formula & symmetry & system & functional & remark & formation energy E$_f$ [eV] \\
\hline
cubic ordered Nb$_3$Al$_{0.5}$Ga$_{0.5}$ & Pm-3, cubic & neutral $\mathrm{Al_{Nb}}$ center, 32-atom simulation cell, with respect to the elemental phases & DFT (r2SCAN) & - & -0.55 \\
trigonal Si$_5$Sn & P31m, trigonal & neutral $\mathrm{Si_{Sn}}$ center, Si-rich environment, 36 atoms per supercell & PW91 & doubtful: it includes the strain energy of another functional's geometry & 0.25 \\
NaBeSb & P63/mmc & neutral Sb-on-Be antisite, under -1.6% of biaxial strain in the (0001) plane, 24-atom cell, from the pure elements & DFT-PBEsol & - & 1.57 \\
β1-AlCu$_3$ & - & neutral $\mathrm{V_{Al}}$ center, Al-rich environment, 32 atoms per supercell & r2SCAN+D3(BJ)-ATM & - & 2.04 \\
monoclinic ordered In$_{0.4}$Al$_{0.6}$As & Cm, monoclinic & neutral $\mathrm{V_{As}}$ center (site 1 of 5), 30-atom simulation cell, with respect to the elemental phases & DFT-PBEsol & doubtful & 3.75 \\
hexagonal CN$_2$Nb$_3$ & P-6m2, hexagonal & neutral $\mathrm{V_{C}}$ center, 24-atom simulation cell, with respect to the elemental phases & DFT-PBE & - & 1.92 \\
orthorhombic CGeSi$_2$ & Pmm2, orthorhombic & neutral $\mathrm{V_{Si}}$ center (next to 2 C), 32-atom simulation cell, with respect to the elemental phases & DFT-PBEsol & - & 1.52 \\
trigonal ordered Cd$_{0.5}$Zn$_{0.5}$S$_{0.5}$Se$_{0.5}$ & P3m1, trigonal & neutral $\mathrm{V_{Se}}$ center, 36-atom simulation cell, with respect to the elemental phases & revPBE & doubtful: it includes the strain energy of another functional's geometry & 2.59 \\
triclinic Ge$_{11}$Si & P1, triclinic & neutral $\mathrm{V_{Ge}}$ center (site 5 of 11), Si-rich environment, 24 atoms per supercell & DFT (LDA) & doubtful: it includes the strain energy of another functional's geometry & 2.95 \\
rhombohedral ordered Sn$_{0.5}$Si$_{2.5}$N$_4$ & R-3m, rhombohedral & neutral $\mathrm{O_{i}}$ center, 28-atom simulation cell, with respect to the elemental phases & DFT (r2SCAN) & doubtful & 0.44 \\
rhombohedral CN$_3$Ti$_4$ & R-3m, rhombohedral & neutral $\mathrm{C_{N}}$ center (site 2 of 2), 32-atom simulation cell, with respect to the elemental phases & optB88-vdW & doubtful: it includes the strain energy of another functional's geometry & 1.86 \\
orthorhombic As$_6$BGa$_5$ & Pmm2, orthorhombic & neutral $\mathrm{B_{As}}$ center (site 1 of 4), 24-atom simulation cell, with respect to the elemental phases & PBE+D3(BJ) & doubtful: it includes the strain energy of another functional's geometry & 2.32 \\
triclinic As$_3$Ga$_6$PSb$_2$ & P1, triclinic & neutral $\mathrm{V_{Ga}}$ center (next to 1 As, 2 P and 1 Sb), 24-atom simulation cell, with respect to the elemental phases & PET-OMat-S (machine-learned potential) & - & 2.65 \\
monoclinic calcium cyanamide & C2/m, monoclinic & neutral $\mathrm{V_{C}}$ center, 32-atom supercell at -0.5% equibiaxial strain parallel to (0001), pure elements as reservoirs & rSCAN & doubtful: it includes the strain energy of another functional's geometry & 3.64 \\
vanadium aluminum carbide MAX phase & - & neutral $\mathrm{Al_{V}}$ center, 32-atom simulation cell, with respect to the elemental phases & PET-MAD-S 1.6 (machine-learned potential) & - & 1.59 \\
trigonal BiGeSb$_3$Te$_7$ & P3m1, trigonal & neutral $\mathrm{V_{Sb}}$ center (site 3 of 3), 36-atom simulation cell, with respect to the elemental phases & rev-vdW-DF2 & - & 1.63 \\
tetragonal TiNbW2Al12 & I4/mmm & neutral Ti-on-W antisite (Ti_{W}), 32-atom cell, from the pure elements & DFT-PBE & doubtful: it includes the strain energy of another functional's geometry & -1.24 \\
tetragonal GeSeTh & I4/mmm, tetragonal & neutral $\mathrm{V_{Se}}$ center, 30-atom simulation cell, with respect to the elemental phases & DFT-PBEsol & - & 4.07 \\
tetragonal ordered Ge$_{2.5}$Si$_{0.5}$N$_4$ & I-4, tetragonal & neutral $\mathrm{H_{i}}$ center, 28-atom simulation cell, with respect to the elemental phases & PET-OMat-S (machine-learned potential) & - & 0.36 \\
trigonal AlAsGaN & P3m1, trigonal & neutral $\mathrm{V_{Ga}}$ center (4-fold site), 32-atom simulation cell, with respect to the elemental phases & DFT-PBE & doubtful: it includes the strain energy of another functional's geometry & -0.79 \\
trigonal NbSSe$_3$W & P3m1, trigonal & neutral $\mathrm{V_{Se}}$ center (site 1 of 3), 24-atom simulation cell, with respect to the elemental phases & PET-OMat-S (machine-learned potential) & doubtful: it includes the strain energy of another functional's geometry & 3.11 \\
hexagonal FeS$_4$Ta & P-6m2, hexagonal & neutral $\mathrm{V_{S}}$ center (next to 3 Ta), 24-atom simulation cell, with respect to the elemental phases & PET-OMat-S (machine-learned potential) & doubtful: it includes the strain energy of another functional's geometry & 2.65 \\
CsGaTe2 & C2/c & neutral Cs vacancy (10-fold site), 32-atom cell, from the pure elements & MACE-MPA-0 (machine-learned potential) & - & 2.36 \\
rhombohedral ordered Sc$_{0.5}$In$_{0.5}$N & R-3m, rhombohedral & neutral $\mathrm{V_{In}}$ center, 28-atom simulation cell, with respect to the elemental phases & DFT-PBE & - & 4.25 \\
Heusler AlNbRu$_2$ & - & neutral $\mathrm{V_{Ru}}$ center, 32-atom simulation cell, with respect to the elemental phases & SCAN & doubtful: it includes the strain energy of another functional's geometry & 3.14 \\
α-beryllium bromide & - & neutral $\mathrm{V_{Br}}$ center, Br-rich environment, 30 atoms per supercell & PET-OMat-S+D3(BJ) (machine-learned potential) & - & 4.11 \\
tetragonal CHf$_2$N$_2$Zr & I4/mmm, tetragonal & neutral $\mathrm{V_{N}}$ center, 30-atom simulation cell, with respect to the elemental phases & SevenNet-0 (machine-learned potential) & - & 3.59 \\
HfZr3O8 & Amm2 & neutral O vacancy (site 5 of 6), 24-atom cell, from the pure elements & RPBE & doubtful: it includes the strain energy of another functional's geometry & 5.66 \\
orthorhombic zinc(II) oxide & Immm, orthorhombic & neutral $\mathrm{V_{Zn}}$ center, -1% biaxial (110) strain, 32-atom supercell, O-rich conditions & DFT (LDA) & doubtful: it includes the strain energy of another functional's geometry & 0.95 \\
monoclinic ordered Hf$_{0.25}$Ti$_{0.75}$Si & Pm, monoclinic & neutral $\mathrm{V_{Si}}$ center (site 1 of 4), 32-atom simulation cell, with respect to the elemental phases & PET-OMAD-S (machine-learned potential) & - & 2.46 \\
BiCuSeO & P4/nmm & neutral Bi-on-Cu antisite, 32-atom cell, from the pure elements & SevenNet-0 (machine-learned potential) & - & 1.48 \\
Cd2SeTe & P-4m2 & neutral Cd vacancy, 32-atom cell, from the pure elements & DFT-PBEsol & - & 2.50 \\